First-principles data

Compound  Space group  Method  Static k value
SrRbCl3  Pnma  r2SCAN+rVV10  6
Cs$_2$CdPb$_4$  Imm2  r2SCAN+rVV10  13
K$_3$Ba$_3$AsP$_2$  P-62m  r2SCAN+rVV10  36
Sc$_3$IF$_8$  Amm2  r2SCAN  8
Na$_2$LiAlF$_6$  Pna2$_1$  r2SCAN+rVV10  7
Cu2P2SeS  P21  r2SCAN  15
RbTlSb2Te4  R-3m  r2SCAN+rVV10  83
TlPd$_2$S$_3$  R-3m  r2SCAN  20